* CsF7Sc2 in Cmmm, Va(F) (q = 0) (site 3 of 3), 30-atom host supercell, chemical potentials taken from the elemental phases: r2SCAN meta-GGA defect formation energy 6.28 eV
* AgMg3Pt12 in P4/mmm, Va(Pt) (q = 0) (site 2 of 5), 32-atom host supercell, chemical potentials taken from the elemental phases: r2SCAN+SOC (remark: doubtful: it includes the strain energy of another functional's geometry) defect formation energy 1.20 eV